HSE06 on r2SCAN+rVV10 geometries run on layered hexagonal AlN doped with 16.7 cat% B, held flat, epitaxially strained to the (0001) plane of the wurtzite phase at +2% biaxial strain, single Al40B8N48 SQS (remark: not checked against measurements) finished: valence-band edge referenced to that of the wurtzite film, with anion-site alignment = 0.77 eV, CBM relative to the wurtzite film's CBM (anion-aligned) = 0.01 eV
HSE06 + transition-state theory with a kT/h prefactor run on Si_2O≡Si dangling bond near the interface in Si(001)/SiO2/HfO2, 0.6 Å into the Si from interface 1, the upper (001) face of Si against SiO2, total charge 0, reaction: Si-H + HCl → Si-Cl + H2 (remark: one path at one site in one model; not checked against measurements) finished: log10(k_f/s⁻¹) with zero-point energy correction at 125 °C = -20.2, log10(k_f/s⁻¹) with zero-point energy correction at 400 °C = -6.5
r2SCAN+rVV10 run on Cu/Rh(111) surface alloy with 0.25 ML Cu in the top layer (remark: the program warned about an electronic state; the slab's magnetism may be an artefact; the added element's arrangement is assumed) finished: work function = 5.1 eV
CCSD(T)//ωB97X-D3(BJ) run on gas-phase negative ion formation via e⁻ + SnHCl → SnH + Cl⁻ (remark: not checked against measurements) finished: thermochemical reaction threshold ΔE(0 K) = 0.28 eV
ωB97X-D3(BJ) run on gaseous BBrI, name: bromoiodoboron finished: ω_harm (mode 1 of 3, numbered by increasing wavenumber) = 146 cm-1, ω_harm (mode 2 of 3, numbered by increasing wavenumber) = 513 cm-1, ω_harm (mode 3 of 3, numbered by increasing wavenumber) = 843 cm-1
r2SCAN meta-GGA run on C in #227, interstitial Na diffusion, path: the lowest for long-range travel, charge +1 (remark: this method missed its lab check) finished: activation volume for migration (positive when the barrier increases with pressure) = 1.0 Å^3, ∂E_m/∂ε_biax in the (001) plane, tensile strain positive = -51 meV/%, minimum strain derivative of the migration barrier over orientations, uniaxial stress along [110] (tensile strain positive) = -184 meV/%, highest change in migration barrier per unit tensile strain over all orientations, uniaxial stress along [110] = 133 meV/%
r2SCAN meta-GGA run on CuAl2 in #140, N at a vacancy trap on the Al sublattice, nearest neighbors of N: 4 Al finished: nearest N–Al separation = 1.87 Å, separation between N and the nearest non-vacant Al site of the ideal lattice = 1.70 Å, separation between the nitrogen atom and the closest vacant aluminum lattice site = 3.0 Å
ωB97X-D3(BJ) run on gaseous WOBr2, name: dibromooxotungsten (remark: a ground state's spin is unsure) finished: interatomic distance d(W-O) = 1.671 Å, center–ligand internuclear distance R(W–Br) = 2.412 Å, Br–W–Br angle = 123 °, angle Br-W-O = 119 °
HISS run on a-In-Ga-Zn-O (In:Ga:Zn = 1:3:2) containing an O_i defect, site forming a peroxide in charge state 0, one O bonded to Ga (1.87 Å) and Zn (2.03 Å), the other to Zn (2.13 Å) and In (2.20 Å) (remark: a learned potential made the glass; not checked against measurements, and a related check on crystals missed; a single hole may be bound too weakly; one site in one model) finished: double acceptor level (−/2−) below E_c = 1.90 eV, double acceptor level (−/2−) above E_v = 1.86 eV
r2SCAN (VASP) run on GaP in #216, N_P at the (110) APB, translated along the interface relative to the ideal geometry, total charge 0 finished: defect relaxation volume away from the fault, in the bulk-like region = -21.3 Å^3
DFT (PBEsol) run on w-AlN with Mg at 18.8% of the metal sites and charge-balancing vacancies at 6.25% of the N sites, zero stress, single Al39Mg9N45 SQS, monodomain state (remark: not checked against measurements) finished: elastic modulus C11 = 287 GPa, elastic modulus C12 = 118 GPa, elastic modulus C13 = 99 GPa, elastic modulus C33 = 222 GPa, elastic modulus C44 = 86 GPa
r2SCAN ΔSCF run on Ga2O3 with an amorphous structure, Ga atom (with a share of the trapped electrons; neighbours O at 1.88, 1.91 and 1.95 Å; nearest metal Ga at 2.44 Å; 3.81 Å from the defect) at interstitial H (charge -1; as a hydroxyl; nearest metals Ga at 2.4 Å, Ga at 2.5 Å, Ga at 2.5 Å, Ga at 2.6 Å and Ga at 2.7 Å) (remark: not checked against measurements; a learned potential made the glass; metals trap two of the electrons, and in HSE06 such forms are almost never as stable as charge +1; includes a lasting rearrangement of the glass; without the cell's charged background, about 0.2 eV higher per unit of positive charge) finished: Ga 2p core-level shift (CLS) from the mean Ga binding energy in the pristine film = -0.30 eV